{"compound": "WMoVSe6", "system": "isolated sheet", "method": "DFT-r2SCAN", "electron affinity χ [eV]": 5.20}
{"compound": "Mo3S3SeTe2", "space_group": "Cm", "system": "isolated sheet, 2 layers", "method": "HSE06+D3", "remark": "doubtful", "electron affinity χ [eV]": 3.32}
{"compound": "Rb2RhCo2S4", "space_group": "Fmmm", "system": "(110) facet, 4.9 Å film", "method": "DFT (LDA)", "electron affinity χ [eV]": 2.66}
{"compound": "LaY4P5", "space_group": "Immm", "system": "(100) facet, 8.0 Å film", "method": "DFT-r2SCAN", "electron affinity χ [eV]": 3.59}